compound; symmetry; case; theory; remark; result
Cu; Fm-3m; cleavage through a sheet of Mg on Cu sites in the (111) plane, 4.52 Mg per nm² or 1 per 4 primitive cells of the plane, neutral cell, cut between atomic planes 2.06 Å apart; PBEsol on rescaled r2SCAN geometries; not checked against measurements; ideal work of separation to form two relaxed surfaces 2.78 J m-2
hydrated C5H10NO2S⁻ ion in solution; -; "singlet; ligand, in any protonation state: L-methioninate"; ωB97M-V/SMD//B3LYP-D4 with no outer waters; -; "highest occupied orbital eigenvalue εH -8.409 eV; energy of the lowest unoccupied molecular orbital (which may be diffuse) 1.007 eV; ΔG_solv (implicit solvent) -296.2 kJ/mol; electric dipole moment with respect to the center of mass 12.91 D"
amorphous InGaZnO4; -; "In atom (neighbours O at 2.06, 2.10, 2.10, 2.28 and 2.36 Å; nearest metal Ga at 2.96 Å; 2.15 Å from the defect) at an O vacancy (charge +1; the missing O was bonded to 2 In and 1 Ga; nearest metals Ga at 1.9 Å, In at 2.1 Å, In at 3.0 Å, Ga at 3.7 Å and Ga at 3.7 Å)"; LAK on r2SCAN geometries; "not checked against measurements; a learned potential made the glass; it may ionize in a larger cell; the isotropic part lacks core polarization; this form is never the stable one in HSE06"; "isotropic hyperfine constant A_iso of ¹¹⁵In 584 MHz; ¹¹⁵In hyperfine coupling tensor principal component (smallest in magnitude) 549 MHz; principal ¹¹⁵In hyperfine coupling constant of intermediate magnitude 554 MHz; largest-magnitude principal value of the ¹¹⁵In hyperfine tensor 649 MHz"
Fe-doped 2H-MoS2 monolayer (free-standing) with Fe replacing Mo and a neighbouring adsorbed H atom; -; -; HSE06; -; "thermodynamically stable charge state with the Fermi level at mid-gap 0.00 e; q_max (stable charge states) 1 e; lowest stable charge state -1 e"